Simulation summary

* Ti<sub>3</sub>MoCo<sub>2</sub>Si<sub>3</sub> [Amm2, no. 38], (010)-oriented surface, film thickness 21.5 Å: DFT (LDA) work function 4.29 eV
* LiScAuAl [F-43m, no. 216]: PET-OMat-S (machine-learned potential) shear modulus (Hill average) 54.04 GPa, Young's modulus (Hill average) 135.5 GPa, elastic constant C11 135.6 GPa, elastic constant C12 69.72 GPa, elastic constant C44 75.35 GPa, Poisson's ratio (Hill average) 0.254
* MgZrIrAl [F-43m, no. 216], (110)-oriented surface, film thickness 11.3 Å: PET-MAD-S 1.6 (machine-learned potential) surface energy 1.26 J/m2
* RhAsTe [P213], (001) surface, 15.4 Å film: vdW-DF-cx (remark: doubtful: it includes the strain energy of another functional's geometry) surface energy 1.25 J/m2
* Ni<sub>2</sub>AuCu [P4mm, no. 99]: EAM (force field) shear modulus (Hill average) 37.09 GPa, Young's modulus (Hill average) 100.8 GPa, elastic constant C11 171.0 GPa, elastic constant C12 74.43 GPa, elastic constant C13 111.6 GPa, elastic constant C33 139.4 GPa
* CsRbSb₂S₄ [#5], (100) surface, 19.7 Å thick: vdW-DF-C09 electron affinity 2.52 eV
* Ca<sub>4</sub>AuZn [P4/mmm, no. 123]: DFT (r2SCAN) lattice constant a 3.678 Å, lattice constant c 13.27 Å
* Ti<sub>2</sub>Co<sub>3</sub>Si [P6<sub>3</sub>/mmc, no. 194], (10-10)-oriented surface, film thickness 12.4 Å: r2SCAN+rVV10 work function 4.30 eV
* TaRh<sub>2</sub> [Pnma, no. 62], (001)-oriented surface, film thickness 8.2 Å: DFT (r2SCAN) density of states within about 0.2 eV of the Fermi level 0.542 states/eV per atom
* Ti<sub>5</sub>Cu [Cmmm, no. 65], (100)-oriented surface, film thickness 6.0 Å: hybrid DFT (HSE06) work function 3.81 eV
* Ti<sub>8</sub>N<sub>3</sub>O [C2/m, no. 12], Se<sub>N</sub> center (site 1 of 2), 1/9 substitution: DFT-PBEsol density of states within about 0.4 eV of the Fermi level 0.711 states/eV per atom
* Pd<sub>13</sub>Pt<sub>2</sub>Au<sub>18</sub> [P1, no. 1], closely spaced impurity pair: GAM (remark: doubtful: it includes the strain energy of another functional's geometry) interaction energy of the pair (negative for attraction) 0.009 eV
* Ti<sub>3</sub>TaC<sub>2</sub>N<sub>2</sub> [R-3m, no. 166], vanadium incorporated on the Ta sublattice, 1/4 substitution: DFT-PBEsol substitution energy 0.42 eV
* Hf<sub>3</sub>Ti<sub>2</sub>C<sub>5</sub> [Immm, no. 71], v<sub>C</sub><sup>0</sup> center (site 3 of 3), 30-atom supercell, elemental reference states: hybrid DFT (HSE06) (remark: doubtful: it includes the strain energy of another functional's geometry) formation energy 0.25 eV
* CmCl<sub>3</sub> [P6<sub>3</sub>/m, no. 176], (0001)-oriented surface, film thickness 4.1 Å: DFT (r2SCAN) ionization energy 8.12 eV
* CoPd<sub>2</sub> [I4/mmm, no. 139]: DFT-PBEsol density of states within about 0.4 eV of the Fermi level 1.064 states/eV per atom, spin polarisation near the Fermi level -63.31 %, largest spin moment on one atom 2.049 μB